First-principles data

Au8Ag3In2 [Cmmm] / PBEsol / bulk elastic modulus: 116 GPa
triclinic Ag<sub>4</sub>AlGa<sub>3</sub>Se<sub>8</sub> [P1] / PET-OMAD-S (machine-learned potential) / bulk elastic modulus: 57 GPa
monoclinic Cr<sub>2</sub>MnO<sub>8</sub>Ti [Cm] / PBEsol / bulk elastic modulus: 198 GPa
cubic BaO<sub>3</sub>Zr / r²SCAN / bulk elastic modulus: 163 GPa
orthorhombic AuGa<sub>2</sub>Pt [Pmc2<sub>1</sub>] / PBEsol / bulk elastic modulus: 133 GPa
triclinic Pt<sub>2</sub>S<sub>5</sub>Se<sub>3</sub>Te<sub>2</sub> [P1] / r2SCAN+rVV10 / bulk elastic modulus: 36 GPa
Ti3NiAl6 [Amm2] / MEAM (force field) / bulk elastic modulus: 124 GPa
hexagonal Co<sub>4</sub>FePt [P6/mmm] / PBEsol / bulk elastic modulus: 233 GPa
hexagonal AlCN<sub>2</sub>Ti<sub>4</sub> [P6<sub>3</sub>/mmc] / PBEsol / bulk elastic modulus: 203 GPa
triclinic Li<sub>4</sub>S<sub>6</sub>SiSn [P1] / SevenNet-0 (machine-learned potential) / bulk elastic modulus: 27 GPa
tetragonal GeS<sub>2</sub> [P4<sub>2</sub>/nmc] / rev-vdW-DF2 / bulk elastic modulus: 33 GPa [expt.: GeS2 (amorphous): bulk modulus = 13.5 GPa]
hexagonal CuMgP [P6<sub>3</sub>/mmc] / PET-MAD-S 1.6 (machine-learned potential) / bulk elastic modulus: 89 GPa
cubic CoIrSiTi [F-43m] / PBEsol (remark: not the ground state) / bulk elastic modulus: 238 GPa
tetragonal Ga<sub>4</sub>SSeSi<sub>2</sub> [I-4] / r²SCAN / bulk elastic modulus: 66 GPa
triclinic Au<sub>2</sub>C<sub>3</sub>Se<sub>3</sub> [P-1] / PET-OMAD-S (machine-learned potential) / bulk elastic modulus: 21 GPa
Ta5Sn [Cmmm] / PBEsol / bulk elastic modulus: 196 GPa
monoclinic Cu<sub>5</sub>Rh<sub>2</sub> [C2/c] / PET-OMat-S (machine-learned potential) / bulk elastic modulus: 168 GPa
TiCo2Ni3Al4 [P4mm] / PBEsol / bulk elastic modulus: 181 GPa
rhombohedral CoCu<sub>4</sub>Ni<sub>3</sub> [R3m] / MACE-MPA-0 (machine-learned potential) / bulk elastic modulus: 165 GPa
monoclinic Hf<sub>3</sub>In<sub>5</sub>Zn<sub>2</sub>Zr [Pm] / r²SCAN / bulk elastic modulus: 101 GPa
CuAg6Pd5Sn4 [Fmm2] / SevenNet-0 (machine-learned potential) / bulk elastic modulus: 101 GPa
Ta4GaAlC2 [P-6m2] / PBEsol / bulk elastic modulus: 208 GPa
Zr3MoZn2 [Cmmm] / HSE06 / bulk elastic modulus: 118 GPa
monoclinic Ga<sub>2</sub>In<sub>4</sub>PSb<sub>5</sub> [C2] / PET-OMat-S (machine-learned potential) / bulk elastic modulus: 40 GPa